| Formula | Space group | Case | Functional | Remark | Result |
|---|---|---|---|---|---|
| CaLaPt₂P₂ | P-6m2, No. 187 | - | DFT-r2SCAN | - | shear modulus 47 GPa; Young's modulus 123 GPa |
| calcium fluoride (CaF₂) | Pnma, No. 62 | - | rev-vdW-DF2 | with a line 75% as strong at 345 cm⁻¹ | wavenumber of the most intense Raman band 240 cm^-1 |
| barium gallate (BaGa₂O₄) | P6₃, No. 173 | - | DFT-HSE06 | - | computed energy gap 4.84 eV |
| CaInO(BO₃) | Pnma, No. 62 | - | G0W0@r2SCAN (with r2SCAN's spin-orbit coupling added) | - | computed spin-orbit-corrected G0W0 minimum direct gap 5.52 eV; computed energy of the minimum direct gap above E_g in G₀W₀ with SO coupling 0.00 eV |
| SrP2O6 | P21/c | - | DFT-r2SCAN | - | lattice thermal conductivity κ_a at 300 K from r2SCAN BTE calculations 2.72 W/mK; b-axis lattice thermal conductivity at 300 K from the Boltzmann transport equation with r2SCAN 1.27 W/mK; c-axis lattice thermal conductivity at 300 K from the Boltzmann transport equation with r2SCAN 1.47 W/mK; Λ_50 at 300 K (phonon BTE, r2SCAN) 6.7 nm; mean κ_lat at 300 K with no phonon–isotope scattering (r2SCAN phonon BTE) 1.82 W/mK; relative weight of four-phonon processes in the scattering of heat-conducting phonons at 300 K (r2SCAN Boltzmann transport) 15.4 % |
| SnS2 | Fd-3m | (210) surface | r2SCAN+rVV10 | - | surface energy 0.53 J/m² |
| Sr4Se3 | R-3m | - | r2SCAN+rVV10 | - | plasma frequency along the a axis 1.29 eV; plasma frequency ω_p along b 1.29 eV; c-axis plasma frequency 0.51 eV; free-carrier plasma frequency along the direction where it is highest 1.29 eV |
| Ga4SnO8 | C2/m | - | r2SCAN+rVV10 | - | mass density 5.86 g/cm^3; ΔE vs. competing phases 17 meV atom⁻¹; cohesive energy E_c 5.04 eV/atom |
| CaBe₂As₂ | P-3m1, No. 164 | - | DFT-r2SCAN | - | ΔE_f -0.76 eV/atom |
| BeSnAsP | I2₁2₁2₁, No. 24 | - | G0W0@r2SCAN (with r2SCAN's spin-orbit coupling added) | - | computed spin-orbit-corrected G0W0 minimum direct gap 1.67 eV; computed energy of the minimum direct gap above E_g in G₀W₀ with SO coupling 0.15 eV |
| In₂(CN₂)₃ | R-3c, No. 167 | - | DFT-HSE06 | - | computed energy gap 3.39 eV |
| BaP₈ | P-1, No. 2 | (101) surface plane | DFT-r2SCAN | - | WF 3.68 eV |